With WC, we obtain for an orthorhombic TiZnO3(010) slab (space group Cmc2_1, no. 36) (13.7 Å film) a valence band maximum below the vacuum level of 5.94 eV. Calculations on orthorhombic Pb3SrSb2O (space group Imm2, no. 44) with LAK (remark: doubtful: it includes the strain energy of another functional's geometry) yield a formation energy per atom of -0.71 eV per atom. With DFT-HSE06, we obtain for a Cu-on-Hg substitution (Cu_Hg) in rhombohedral ordered Cd0.5Hg0.5S (space group R3m, no. 160) (1 in 7) (remark: doubtful) a calculated widest band gap in the vicinity of the Fermi level of 0.571 eV and a calculated energy gap between occupied and unoccupied states of 0.571 eV. Calculations on Pb2HgSnTe3Se (space group Pm) with DFT-HSE06 (remark: doubtful: it includes the strain energy of another functional's geometry) yield a mixing energy relative to Pb2HgSnTe4 and Pb2HgSnSe4 in the P2/m structure of -25.33 meV/atom. Calculations on a cubic GaRhVTi(110) slab (space group F-43m, no. 216) (6.5 Å film) with DFT-PBEsol yield a DOS within ~0.2 eV of EF of 0.995 states/eV per atom, a near-EF spin polarization of 13.94 % and a largest local spin magnetic moment μ_spin of 2.022 μB. Calculations on a Ni-on-Ag substitution (Ni_Ag) in chalcopyrite AlAgSe2 (space group I-42d, no. 122) (1 in 8) with PBEsol+SOC yield a net spin magnetisation per cell of 0.995 μB, a largest local spin magnetic moment μ_spin of 0.774 μB and a maximum absolute site-resolved orbital moment m_orb of 0.183 μB. Calculations on neutral H in an interstitial position (H_i) in tetragonal Mo8Ti (space group I4/mmm, no. 139) (27-atom cell, Ti-rich) with DFT-PBEsol yield an E_f of -0.04 eV. Calculations on a Sb-on-S substitution (Sb_S) (site 1 of 3) in hexagonal InNiLa3S7 (space group P6_3, no. 173) (1 in 14) with DFT-r2SCAN (remark: not the ground state) yield a net spin magnetisation per cell of 5 μB and a largest local spin magnetic moment μ_spin of 1.429 μB.